With DFT (LDA), we obtain for Na2GeO3 (space group Cmc21, no. 36) a conduction-band effective mass of 0.41 m_e.
With DFT (PBE), we obtain for anatase-type SnO2 (space group I41/amd) a conduction-band effective mass of 0.21 m_e. Experiment gives SnO2 (P42/mnm) an electron mass of 0.3 m_e (density-of-states).
Calculations on MnS (space group I-4m2, no. 119) with DFT (r2SCAN) (remark: doubtful) yield a conduction-band effective mass of 1.47 m_e.
Calculations on ordered AlP0.25As0.5Sb0.25 (space group Pmm2, no. 25) (+3% equibiaxial strain in (001)) with DFT (LDA) yield a conduction-band effective mass of 0.27 m_e.
Calculations on ordered Ga0.5Al0.5BN2 (space group Cm, no. 8) (-1.2% equibiaxial strain in (001)) with DFT (PBEsol) (remark: doubtful) yield a conduction-band effective mass of 0.68 m_e.
Calculations on WAs2O7 (space group P21/c, no. 14) with DFT (PBE) yield a conduction-band effective mass of 1.09 m_e.
Calculations on CdPb2S3 (space group P-3m1, no. 164) with DFT (PBE) (remark: doubtful) yield a conduction-band effective mass of 0.26 m_e.
Calculations on GeSi2N4 (space group Pm, no. 6) (+0.75% equibiaxial strain in (100)) with GFN1-xTB (tight binding) (remark: doubtful) yield a conduction-band effective mass of 0.83 m_e.
Calculations on ordered Hf0.5Ti0.5O2 (space group Cm, no. 8) (+2% equibiaxial strain in (010)) with PW91 (remark: doubtful) yield a conduction-band effective mass of 5.07 m_e.
With DFT (PBEsol), we obtain for ordered Sn0.5Ge0.5AlO3 (space group R3, no. 146) a conduction-band effective mass of 0.70 m_e.
Calculations on monoclinic NbAlO4 ([001] axis strained uniaxially by +0.5%) with DFT (PBEsol) (remark: doubtful) yield a conduction-band effective mass of 1.29 m_e.
With TPSS, we obtain for CSiO4 (space group Imm2) a conduction-band effective mass of 0.69 m_e.
Calculations on NaLiS2 (space group P3m1) with WC yield a conduction-band effective mass of 0.51 m_e.
With DFT (r2SCAN), we obtain for Ta2InLuO8 (space group P2, no. 3) (+3% biaxial strain in (001), no Poisson relaxation) a conduction-band effective mass of 1.94 m_e.
Calculations on Mg4SnSe4Te (space group R3m) with DFT (PBEsol) yield a conduction-band effective mass of 0.25 m_e.
With DFT (PBE), we obtain for anatase TiO2 (+1.6% equibiaxial strain in (100)) a conduction-band effective mass of 0.63 m_e. In the lab, unstrained TiO2 (anatase, I41/amd) shows an electron mass of 1 m_e (single crystal).
Calculations on ordered Hf0.25Ti0.25Zr0.5O2 (space group I-42m, no. 121) ([001] axis strained uniaxially by +0.75%) with DFT (r2SCAN) yield a conduction-band effective mass of 2.98 m_e.
Calculations on KCsTeCl6 (space group F-43m, no. 216) (+4.5% equibiaxial strain in (111)) with WC (remark: doubtful) yield a conduction-band effective mass of 0.77 m_e.
With DFT (PBE), we obtain for AlBiLa2O6 (space group R-3, no. 148) a conduction-band effective mass of 0.88 m_e.
With DFT (PBE), we obtain for a sheet of WSeTe (+2% biaxial strain in its plane) a conduction-band effective mass of 0.33 m_e.
Calculations on AlGaO3 (space group R3m, no. 160) (+1% equibiaxial strain in (0001)) with TPSS yield a conduction-band effective mass of 0.30 m_e.
With DFT (PBEsol), we obtain for ScIn2Ga3N6 (space group P31m) a conduction-band effective mass of 0.19 m_e.
With DFT (r2SCAN), we obtain for MgSbF5 (space group P21/c, no. 14) a conduction-band effective mass of 0.92 m_e.
Calculations on Al5InN6 (space group Cm, no. 8) with DFT (r2SCAN) yield a conduction-band effective mass of 0.30 m_e.